Computed values

| Formula | Case | Method | Remark | C_Q(¹⁷O) [MHz] |
|---|---|---|---|---|
| amorphous InGaZnO4 (a-InGaZnO4) | O atom (bonded to 2 In and 2 Zn; 2.74 Å from the defect) at an O vacancy holding two H (charge 0; as two H on metals; the missing O was bonded to 3 In and 1 Ga; nearest metals Ga at 1.7 Å, In at 2.1 Å, In at 2.3 Å, In at 2.6 Å and Zn at 3.4 Å) | LAK on r2SCAN geometries | such values missed their lab check; a learned potential made the glass | 3.35 |